Task: estimate the vdW-DF2 result for a (110)-oriented Zn$_{2}$Y$_{3}$Si$_{4}$ surface (space group #12) (11.3 Å thick).
Answer: density of states within about 0.2 eV of the Fermi energy 0.471 states/eV per atom

Q: What does SOGGA give for the point defect Cd$_{\mathrm{Mn}}$ in NiMnBaP$_{2}$ (space group #119) (1/5 substitution)?
A: The density of states within about 0.4 eV of the Fermi energy is 0.673 states/eV per atom.

Q: What does GGA-PBEsol give for a (010)-oriented BiSn$_{2}$Ag surface (space group #11) (13.0 Å thick)?
A: The density of states within about 0.2 eV of the Fermi energy is 0.625 states/eV per atom.

Task: estimate the mBEEF result for a (110)-oriented Ni$_{2}$LiSi surface (space group #225) (3.9 Å thick).
Answer: density of states within about 0.2 eV of the Fermi energy 0.336 states/eV per atom

Q: What does r2SCAN+SOC give for Nb$_{5}$TaAs$_{3}$P$_{3}$ (space group #44)?
A: The density of states within about 0.4 eV of the Fermi energy is 0.237 states/eV per atom.

Q: What does r²SCAN give for the neutral point defect V$_{\mathrm{N}}$ in Bi$_{3}$Ca$_{9}$N$_{2}$ (space group #164) (supercell size: 28 atoms)?
A: The density of states within about 0.4 eV of the Fermi energy is 0.481 states/eV per atom.

Task: estimate the HSE result for CuRh$_{3}$Ti$_{2}$ (space group #164).
Answer: density of states within about 0.4 eV of the Fermi energy 0.218 states/eV per atom

Task: estimate the HSE result for the point defect Sb$_{\mathrm{Ca}}$ in antiperovskite SnCa$_{3}$O (1/21 substitution).
Answer: calculated maximum gap around the Fermi energy 0.320 eV and calculated energy separation between the highest filled and lowest empty states 0.000 eV

Task: estimate the GGA-PBEsol result for the neutral point defect V$_{\mathrm{Pb}}$ (next to 6 Se) in Pb$_{5}$MgS$_{2}$Se$_{4}$ (space group #2) (36 atoms per supercell, pure elements as reference) (remark: doubtful).
Answer: energy of formation 1.9 eV

Q: What does SOGGA give for a (110)-oriented GaFe$_{4}$Ti$_{3}$ surface (space group #123) (4.1 Å thick) (remark: doubtful)?
A: The calculated E$_{g}$ is 0.0 eV.

Q: What does GGA-PBEsol give for Hf substituting for Zr in ZrNbRu2 (space group P4/mmm) (1 in 8)?
A: The energy of substitution is -0.2 eV.

Q: What does GGA-PBEsol give for a (110)-oriented InIrZrMg surface (space group #216) (4.6 Å thick)?
A: The vacuum work function is 3.9 eV.

Task: estimate the SevenNet-0 (machine-learned potential) result for Pt$_{4}$Ca$_{3}$Si$_{2}$ (space group #12).
Answer: Hill shear modulus 19.59 GPa, Hill-averaged Young's modulus 54.23 GPa, Poisson's ratio (Voigt–Reuss–Hill average) 0.384, isotropic aggregate V$_{P}$ 3.483 km s⁻¹, polycrystalline transverse sound velocity 1.511 km s⁻¹ and elastic Debye temperature θ$_{D}$ 185.4 K

Task: estimate the GGA-PBEsol result for the (110) surface of MnO2 (space group I4/m) (20.6 Å film) (remark: not the ground state; doubtful: the gap is so narrow that the bands may be crossed or inverted).
Answer: calculated E$_{g}$ 0.0 eV
In experiments on bulk MnO2 (α, I4/m), the band gap is 1.3 eV.

Q: What does HSE give for a (010) film of SrCaGa2 (about 8 Å thick (on the ordered crystal's own axes), with Ba for the outermost Ca)?
A: The calculated E$_{g}$ is 0.0 eV.

Q: What does HSE give for a (110)-oriented Cu$_{5}$Au$_{4}$Ni surface (space group #123) (4.1 Å thick) (remark: doubtful)?
A: The vacuum work function is 5.0 eV.